Simulation summary

r2SCAN+rVV10 predicts that the reaction Hf(NMe2)4 → C8H23HfN4* + H* (by C-H scission; Hf(NMe2)4 = tetrakis(dimethylamido)hafnium) at a full inhibitor layer of diethyl sulfide (bound by Et2S → C2H5S* + C2H5*; 2.7 per nm²) on bare W(110) (1.48 nm² cell) (remark: the inhibitors move aside, over an unknown barrier) has a transition-state C–H distance (reacting atoms) of 1.62 angstrom, a transition-state H–W distance (reacting atoms) of 1.85 angstrom and a transition-state C–W distance (reacting atoms) of 2.54 angstrom. r2SCAN+rVV10 gives the reaction Hf(OiPr)4 → C12H27HfO4* + H* (by C-H scission; Hf(OiPr)4 = tetraisopropoxohafnium) at a full inhibitor layer of acetylacetone (enol) (bound by Hacac → C5H7O2* + ½ H2; 2.7 per nm²) on bare copper(111) (1.48 nm² cell) (remark: an unconfirmed saddle; the inhibitors move aside, over an unknown barrier) a transition-state C–H distance (reacting atoms) of 1.74 angstrom, a transition-state H–Cu distance (reacting atoms) of 1.75 angstrom and a transition-state C–Cu distance (reacting atoms) of 4.53 angstrom. r2SCAN+rVV10 gives the reaction Hf(NMe2)4 → C8H23HfN4* + H* (by C-H scission; Hf(NMe2)4 = tetrakis(dimethylamido)hafnium) at a full inhibitor layer of N,N-dimethylaniline (bound by PhNMe2 → C8H10N* + ½ H2; 1.9 per nm²), less one molecule per cell, on bare ruthenium(0001) (1.57 nm² cell) a transition-state C–H distance (reacting atoms) of 1.49 angstrom, a transition-state H–Ru distance (reacting atoms) of 1.68 angstrom and a transition-state C–Ru distance (reacting atoms) of 2.30 angstrom.